{"formula": "gas-phase reaction Co(MeCp)(cod) → Co(cod) + MeCp", "case": "cod: 1,5-cyclooctadiene", "xc": "a collision-limit estimate on CCSD(T)//PBE0-D3(BJ)", "remark": "not checked against measurements; the program warned about an electronic state", "log10 of an upper bound on the high-pressure rate constant in s⁻¹ (200 °C)": -26.5, "log10 of an upper bound on the high-pressure rate constant in s⁻¹ (300 °C)": -18.1, "log10 of an upper bound on the high-pressure rate constant in s⁻¹ (400 °C)": -12.2}
{"formula": "the gas-phase reaction Mo(CO)5(PF3) → Mo(CO)5 + PF3", "xc": "a collision-limit estimate on r2SCAN-D4//PBE0-D3(BJ)", "remark": "not checked against measurements", "log10 of an upper bound on the high-pressure rate constant in s⁻¹ (200 °C)": 1.8, "log10 of an upper bound on the high-pressure rate constant in s⁻¹ (300 °C)": 4.8, "log10 of an upper bound on the high-pressure rate constant in s⁻¹ (400 °C)": 6.8}
{"formula": "gas-phase reaction Cu(guan) → Cu + guan", "case": "guan: N,N'-diisopropyl-2-dimethylamidoguanidinato", "xc": "a collision-limit estimate on CCSD(T)//PBE0-D3(BJ)", "remark": "not checked against measurements; the program warned about an electronic state", "log10 of an upper bound on the high-pressure rate constant in s⁻¹ (200 °C)": -15.0, "log10 of an upper bound on the high-pressure rate constant in s⁻¹ (300 °C)": -9.4, "log10 of an upper bound on the high-pressure rate constant in s⁻¹ (400 °C)": -5.5}
{"formula": "gas-phase reaction SiH3(Me-amd) → SiH3 + Me-amd", "case": "Me-amd: N,N'-dimethylacetamidinato", "xc": "a collision-limit estimate on CCSD(T)//PBE0-D3(BJ)", "remark": "not checked against measurements; the program warned about an electronic state", "log10 of an upper bound on the high-pressure rate constant in s⁻¹ (200 °C)": -23.4, "log10 of an upper bound on the high-pressure rate constant in s⁻¹ (300 °C)": -16.0, "log10 of an upper bound on the high-pressure rate constant in s⁻¹ (400 °C)": -10.8}
{"formula": "gas-phase reaction TiCpCl3 → TiCl3 + Cp", "xc": "a collision-limit estimate on CCSD(T)//PBE0-D3(BJ)", "remark": "not checked against measurements", "log10 of an upper bound on the high-pressure rate constant in s⁻¹ (200 °C)": -16.5, "log10 of an upper bound on the high-pressure rate constant in s⁻¹ (300 °C)": -10.2, "log10 of an upper bound on the high-pressure rate constant in s⁻¹ (400 °C)": -5.8}
{"formula": "gas-phase reaction TiCl3(SMe) → TiCl3 + SMe", "xc": "a collision-limit estimate on ωB97M-V//PBE0-D3(BJ)", "remark": "not checked against measurements; unsure, as CCSD(T) disagrees", "log10 of an upper bound on the high-pressure rate constant in s⁻¹ (400 °C)": -0.4}
{"formula": "gas-phase reaction LaCp2(NEt2) → LaCp2 + NEt2", "xc": "a collision-limit estimate on ωB97M-V//PBE0-D3(BJ)", "remark": "not checked against measurements", "log10 of an upper bound on the high-pressure rate constant in s⁻¹ (200 °C)": -18.4, "log10 of an upper bound on the high-pressure rate constant in s⁻¹ (300 °C)": -11.6, "log10 of an upper bound on the high-pressure rate constant in s⁻¹ (400 °C)": -6.8}
{"formula": "gas-phase reaction Pt(OAc)2 → Pt(OAc) + OAc", "xc": "a collision-limit estimate on ωB97M(2)//PBE0-D3(BJ)", "remark": "not checked against measurements", "log10 of an upper bound on the high-pressure rate constant in s⁻¹ (200 °C)": -31.6}
{"formula": "gas-phase reaction [InMe2(OAc)]2 → 2 InMe2(OAc)", "xc": "a collision-limit estimate on ωB97M-V//PBE0-D3(BJ)", "remark": "not checked against measurements", "log10 of an upper bound on the high-pressure rate constant in s⁻¹ (200 °C)": 9.7, "log10 of an upper bound on the high-pressure rate constant in s⁻¹ (300 °C)": 11.4, "log10 of an upper bound on the high-pressure rate constant in s⁻¹ (400 °C)": 12.7}
{"formula": "gas-phase reaction GaMe2(StBu) → GaMe2 + StBu", "xc": "a collision-limit estimate on ωB97M(2)//PBE0-D3(BJ)", "remark": "not checked against measurements", "log10 of an upper bound on the high-pressure rate constant in s⁻¹ (400 °C)": -8.0}
{"formula": "gas-phase reaction [IrCl(cod)]2 → 2 IrCl(cod)", "case": "cod: 1,5-cyclooctadiene", "xc": "a collision-limit estimate on ωB97M(2)//PBE0-D3(BJ)", "remark": "not checked against measurements", "log10 of an upper bound on the high-pressure rate constant in s⁻¹ (200 °C)": -11.1, "log10 of an upper bound on the high-pressure rate constant in s⁻¹ (300 °C)": -5.5, "log10 of an upper bound on the high-pressure rate constant in s⁻¹ (400 °C)": -1.6}
{"formula": "gas-phase reaction Mo(PF3)5 → Mo(PF3)4 + PF3", "xc": "a collision-limit estimate on PBE0-D3(BJ)", "remark": "not checked against measurements", "log10 of an upper bound on the high-pressure rate constant in s⁻¹ (200 °C)": 0.1, "log10 of an upper bound on the high-pressure rate constant in s⁻¹ (300 °C)": 3.3, "log10 of an upper bound on the high-pressure rate constant in s⁻¹ (400 °C)": 5.6}
{"formula": "the gas-phase reaction TiH(OMe)3 → Ti(OMe)3 + H", "xc": "a collision-limit estimate on ωB97M(2)//PBE0-D3(BJ)", "remark": "not checked against measurements", "log10 of an upper bound on the high-pressure rate constant in s⁻¹ (200 °C)": -10.4, "log10 of an upper bound on the high-pressure rate constant in s⁻¹ (300 °C)": -5.6, "log10 of an upper bound on the high-pressure rate constant in s⁻¹ (400 °C)": -2.2}
{"formula": "gas-phase reaction HfCl3(OAc) → HfCl3 + OAc", "xc": "a collision-limit estimate on CCSD(T)//PBE0-D3(BJ)", "remark": "not checked against measurements; the program warned about an electronic state", "log10 of an upper bound on the high-pressure rate constant in s⁻¹ (200 °C)": -42.4, "log10 of an upper bound on the high-pressure rate constant in s⁻¹ (300 °C)": -31.7, "log10 of an upper bound on the high-pressure rate constant in s⁻¹ (400 °C)": -24.2}
{"formula": "the gas-phase reaction TiBr(OMe)3 → TiBr(OMe)2 + OMe", "xc": "a collision-limit estimate on r2SCAN-D4//PBE0-D3(BJ)", "remark": "not checked against measurements", "log10 of an upper bound on the high-pressure rate constant in s⁻¹ (200 °C)": -24.3, "log10 of an upper bound on the high-pressure rate constant in s⁻¹ (300 °C)": -16.6, "log10 of an upper bound on the high-pressure rate constant in s⁻¹ (400 °C)": -11.2}
{"formula": "gas-phase reaction Hf(OMe)3(OtBu) → Hf(OMe)3 + OtBu", "xc": "a collision-limit estimate on ωB97M(2)//PBE0-D3(BJ)", "remark": "not checked against measurements", "log10 of an upper bound on the high-pressure rate constant in s⁻¹ (200 °C)": -34.9, "log10 of an upper bound on the high-pressure rate constant in s⁻¹ (300 °C)": -25.2, "log10 of an upper bound on the high-pressure rate constant in s⁻¹ (400 °C)": -18.4}
{"formula": "gas-phase reaction AlMeCl2(AsH3) → AlMeCl2 + AsH3", "xc": "a collision-limit estimate on r2SCAN-D4//PBE0-D3(BJ)", "remark": "not checked against measurements; at the collision or kT/h limit", "log10 of an upper bound on the high-pressure rate constant in s⁻¹ (300 °C)": 13.1}
{"formula": "the gas-phase reaction WOF4(NCMe) → WOF4 + MeCN", "case": "NCMe: acetonitrile", "xc": "a collision-limit estimate on PBE0-D3(BJ)", "remark": "not checked against measurements", "log10 of an upper bound on the high-pressure rate constant in s⁻¹ (200 °C)": 9.5, "log10 of an upper bound on the high-pressure rate constant in s⁻¹ (300 °C)": 10.9, "log10 of an upper bound on the high-pressure rate constant in s⁻¹ (400 °C)": 11.8}
{"formula": "gas-phase reaction Zr(NHMe)(OMe)3 → Zr(OMe)3 + NHMe", "xc": "a collision-limit estimate on ωB97M(2)//PBE0-D3(BJ)", "remark": "not checked against measurements", "log10 of an upper bound on the high-pressure rate constant in s⁻¹ (400 °C)": -10.0}
{"formula": "the gas-phase reaction Hf(SiH3)(OMe)3 → Hf(OMe)3 + SiH3", "xc": "a collision-limit estimate on PBE0-D3(BJ)", "remark": "not checked against measurements", "log10 of an upper bound on the high-pressure rate constant in s⁻¹ (200 °C)": -11.3, "log10 of an upper bound on the high-pressure rate constant in s⁻¹ (300 °C)": -6.0, "log10 of an upper bound on the high-pressure rate constant in s⁻¹ (400 °C)": -2.3}
{"formula": "gas-phase reaction BMe2(CF3) → BMe2 + CF3", "xc": "a collision-limit estimate on ωB97M-V//PBE0-D3(BJ)", "remark": "not checked against measurements", "log10 of an upper bound on the high-pressure rate constant in s⁻¹ (200 °C)": -30.3, "log10 of an upper bound on the high-pressure rate constant in s⁻¹ (300 °C)": -21.6, "log10 of an upper bound on the high-pressure rate constant in s⁻¹ (400 °C)": -15.5}
{"formula": "the gas-phase reaction LaCp2(SMe) → LaCp2 + SMe", "xc": "a collision-limit estimate on r2SCAN-D4//PBE0-D3(BJ)", "remark": "not checked against measurements", "log10 of an upper bound on the high-pressure rate constant in s⁻¹ (200 °C)": -19.9, "log10 of an upper bound on the high-pressure rate constant in s⁻¹ (300 °C)": -13.1, "log10 of an upper bound on the high-pressure rate constant in s⁻¹ (400 °C)": -8.3}
{"formula": "gas-phase reaction Ti(OMe)3(SMe) → Ti(OMe)3 + SMe", "xc": "a collision-limit estimate on PBE0-D3(BJ)", "remark": "not checked against measurements", "log10 of an upper bound on the high-pressure rate constant in s⁻¹ (200 °C)": -11.3, "log10 of an upper bound on the high-pressure rate constant in s⁻¹ (300 °C)": -5.9, "log10 of an upper bound on the high-pressure rate constant in s⁻¹ (400 °C)": -2.2}
{"formula": "gas-phase reaction ZrCl3(OPh) → ZrCl3 + OPh", "xc": "a collision-limit estimate on PBE0-D3(BJ)", "remark": "not checked against measurements", "log10 of an upper bound on the high-pressure rate constant in s⁻¹ (200 °C)": -25.4, "log10 of an upper bound on the high-pressure rate constant in s⁻¹ (300 °C)": -17.6, "log10 of an upper bound on the high-pressure rate constant in s⁻¹ (400 °C)": -12.2}
{"formula": "gas-phase reaction RuI3 → RuI2 + I", "xc": "a collision-limit estimate on CCSD(T)//PBE0-D3(BJ)", "remark": "not checked against measurements; spin-orbit coupling is treated only roughly; the program warned about an electronic state", "log10 of an upper bound on the high-pressure rate constant in s⁻¹ (200 °C)": -2.8, "log10 of an upper bound on the high-pressure rate constant in s⁻¹ (300 °C)": 0.4, "log10 of an upper bound on the high-pressure rate constant in s⁻¹ (400 °C)": 2.6}
{"formula": "gas-phase reaction Ni(PF3)4 → Ni(PF3)3 + PF3", "xc": "a collision-limit estimate on r2SCAN-D4//PBE0-D3(BJ)", "remark": "not checked against measurements", "log10 of an upper bound on the high-pressure rate constant in s⁻¹ (200 °C)": 1.1, "log10 of an upper bound on the high-pressure rate constant in s⁻¹ (300 °C)": 4.5, "log10 of an upper bound on the high-pressure rate constant in s⁻¹ (400 °C)": 6.8}
{"formula": "gas-phase reaction Ru(C5Me5)2 → Ru(C5Me5) + C5Me5", "xc": "a collision-limit estimate on PBE0-D3(BJ)", "remark": "not checked against measurements", "log10 of an upper bound on the high-pressure rate constant in s⁻¹ (200 °C)": -41.8, "log10 of an upper bound on the high-pressure rate constant in s⁻¹ (300 °C)": -30.8, "log10 of an upper bound on the high-pressure rate constant in s⁻¹ (400 °C)": -23.0}
{"formula": "gas-phase reaction LaCp2I → LaCp2 + I", "xc": "a collision-limit estimate on PBE0-D3(BJ)", "remark": "not checked against measurements", "log10 of an upper bound on the high-pressure rate constant in s⁻¹ (200 °C)": -26.1, "log10 of an upper bound on the high-pressure rate constant in s⁻¹ (300 °C)": -18.6, "log10 of an upper bound on the high-pressure rate constant in s⁻¹ (400 °C)": -13.3}
{"formula": "gas-phase reaction TiF(OMe)3 → TiF(OMe)2 + OMe", "xc": "a collision-limit estimate on ωB97M-V//PBE0-D3(BJ)", "remark": "not checked against measurements; unsure, as CCSD(T) disagrees", "log10 of an upper bound on the high-pressure rate constant in s⁻¹ (200 °C)": -22.2, "log10 of an upper bound on the high-pressure rate constant in s⁻¹ (300 °C)": -14.9, "log10 of an upper bound on the high-pressure rate constant in s⁻¹ (400 °C)": -9.8}
{"formula": "gas-phase reaction Pt(C5Me5)Me3 → Pt(C5Me5)Me2 + Me", "xc": "a collision-limit estimate on ωB97M(2)//PBE0-D3(BJ)", "remark": "not checked against measurements", "log10 of an upper bound on the high-pressure rate constant in s⁻¹ (300 °C)": -1.7, "log10 of an upper bound on the high-pressure rate constant in s⁻¹ (400 °C)": 1.4}
{"formula": "the gas-phase reaction ZrCp(OH)3 → ZrCp(OH)2 + OH", "xc": "a collision-limit estimate on ωB97M-V//PBE0-D3(BJ)", "remark": "not checked against measurements", "log10 of an upper bound on the high-pressure rate constant in s⁻¹ (200 °C)": -36.4, "log10 of an upper bound on the high-pressure rate constant in s⁻¹ (300 °C)": -27.0, "log10 of an upper bound on the high-pressure rate constant in s⁻¹ (400 °C)": -20.5}
{"formula": "gas-phase reaction TiEt(OMe)3 → Ti(OMe)3 + Et", "xc": "a collision-limit estimate on PBE0-D3(BJ)", "remark": "not checked against measurements", "log10 of an upper bound on the high-pressure rate constant in s⁻¹ (200 °C)": -3.3, "log10 of an upper bound on the high-pressure rate constant in s⁻¹ (300 °C)": 0.8, "log10 of an upper bound on the high-pressure rate constant in s⁻¹ (400 °C)": 3.7}